DFT results

With r2SCAN, we obtain for the Mg2PtPd3(1 0 0) surface (Cmmm, no. 65) (8.0 Å thick) a work function of 4.33 eV.

With HSE06, we obtain for the Ta7Ir6(10-11) surface (R-3m, no. 166) (4.5 Å thick) a work function of 4.24 eV.

With r2SCAN, we obtain for a (100) film of CaZn2GaSi (about 8 Å thick (on the ordered crystal's own axes), with Ba for the outermost Ca) a work function of 3.25 eV.

Calculations on the TiTa2NbC4(1 0 0) surface (I-4m2, no. 119) (6.6 Å thick) with HSE06 (remark: doubtful) yield a work function of 3.34 eV.

With r2SCAN, we obtain for a (100)-oriented film of Sc2Pt2Ga (roughly 8 angstroms thick, using the ordered phase's crystallographic axes, outermost gallium atoms replaced by tin) a work function of 4.29 eV.

With r2SCAN, we obtain for the SrPdMnGe2(1 0 0) surface (I-4m2, no. 119) (8.5 Å thick) a work function of 3.88 eV.

Calculations on the Ba2Ir2BGe2(0 1 0) surface (C2/m, no. 12) (4.3 Å thick) with HSE06 yield a work function of 3.67 eV.

With HSE06, we obtain for a (100) film of TaVMo (about 8 Å thick (on the ordered crystal's own axes), with Nb for the outermost V) a work function of 3.93 eV.

With vdW-DF2, we obtain for a (110)-oriented film of CoPt2Cu (thickness ~8 Å, Ir replacing the outermost Co atoms) a work function of 5.71 eV.

Calculations on the MgLaPd2Zn(1 0 0) surface (I-4m2, no. 119) (4.0 Å thick) with HSE06 (remark: doubtful) yield a work function of 3.51 eV.

Calculations on the La6AgGa(1 0 0) surface (I4/mmm, no. 139) (13.3 Å thick) with LDA yield a work function of 3.19 eV.

With PBEsol, we obtain for the (1 0 0) facet of trimanganese silicide (Mn3Si) (Pmmn, no. 59) (8.2 Å thick) (remark: doubtful) a work function of 4.80 eV.

With r2SCAN, we obtain for the FeCoNi2(11-20) surface (P-3m1, no. 164) (6.2 Å thick) a work function of 4.24 eV.

With r2SCAN+SOC, we obtain for the Cu2InSe2S(0 1 0) surface (Cc, no. 9) (17.6 Å thick) a work function of 5.59 eV.

With PBEsol, we obtain for the V9Ir(1 0 0) surface (C2/m, no. 12) (18.0 Å thick) a work function of 3.90 eV.

With HISS, we obtain for the PdZn8(1 1 0) surface (I4/mmm, no. 139) (11.5 Å thick) a work function of 4.35 eV.

With HISS, we obtain for the (010) surface of LaY5As6 (C2/m) (18.5 Å film) a work function of 4.09 eV.

Calculations on an isolated sheet of TaSnPtS6 (Cm, no. 8) (1 monolayer) with rVV10 yield a work function of 5.52 eV.

With HSE03, we obtain for the (001) surface of Y3Cu2Zn4 (C2/m) (7.6 Å film) a work function of 3.62 eV.

Calculations on the (100) surface of BaRh2GeP (I4mm) (6.0 Å film) with vdW-DF3-opt1 yield a work function of 3.59 eV.

Calculations on the (11-20) surface of Ru5Co3 (P3m1) (4.0 Å film) with PBEsol yield a work function of 4.48 eV.

Calculations on the Ag2Cu3(10-11) surface (R-3m, no. 166) (4.7 Å thick) with r2SCAN+D4 yield a work function of 4.38 eV.

Calculations on the La2Pd2In(1 0 0) surface (P4/mbm, no. 127) (3.9 Å thick) with PBEsol yield a work function of 2.63 eV.

Calculations on the CaYPt2(1 1 0) surface (P4/mmm, no. 123) (7.3 Å thick) with r2SCAN yield a work function of 3.27 eV.

With HSE12s, we obtain for the TaMo7(10-10) surface (R-3m, no. 166) (5.1 Å thick) a work function of 4.07 eV.

Calculations on a (110) film of Hf2MnRh (about 9 Å thick, with Fe for the outermost Mn) with r2SCAN (remark: doubtful) yield a work function of 4.28 eV.

Calculations on the (11-20) surface of SrGeF (R-3m) (6.1 Å film) with MS0 (remark: doubtful) yield a work function of 2.91 eV.

Calculations on an isolated sheet of Ni5AsTe2 (I4/mmm, no. 139) (3-layer-thick film) with r2SCAN+rVV10 yield a work function of 4.31 eV.

Calculations on the PdAu4Ag3(1 0 0) surface (I4/mmm, no. 139) (8.1 Å thick) with r2SCAN yield a work function of 4.69 eV.

Calculations on the Sc3CoIn3Ge2(10-10) surface (P-62m, no. 189) (18.2 Å thick) with LDA yield a work function of 3.91 eV.

With vdW-DF3-opt2, we obtain for the (10-10) surface of Y3RhAl3Sn2 (P-62m) (6.2 Å film) a work function of 3.84 eV.

With r2SCAN, we obtain for the NiAgCu2(1 0 0) surface (I4/mmm, no. 139) (9.3 Å thick) a work function of 4.59 eV.